Simulation summary

Calculations on the point defect Be_{In} in bixbyite In2O3 (space group Ia-3, no. 206) (charge +1, spin 1, on the In site with 6 O at a mean 2.19 Å, about C1 symmetry, nucleus: In with 6 O at 2.14 to 2.32 Å, 2.14 Å from the atom with the most spin) with PBEsol on HSE06 geometries (remark: a lower, rearranged state exists; the isotropic part lacks core polarization) yield an isotropic ¹¹⁵In hyperfine coupling a of -63.9 MHz and an axial ¹¹⁵In hyperfine coupling b (A∥ = a + 2b) of -1.06 MHz.
With r2SCAN on HSE06 geometries, we obtain for a V_{Ga}-W_{In} pair in InGaZnO4 (space group P2/m, no. 10) (Ga and Zn ordered in rows, charge -1, spin 1/2, on the In site with 6 O at a mean 2.19 Å, about C1 symmetry, nucleus: In with 6 O at 2.13 to 2.31 Å, 3.34 Å from the atom with the most spin) (remark: sensitive to the k-mesh; the isotropic part lacks core polarization) an isotropic ¹¹⁵In hyperfine coupling a of 464 MHz and an axial ¹¹⁵In hyperfine coupling b (A∥ = a + 2b) of 4.98 MHz.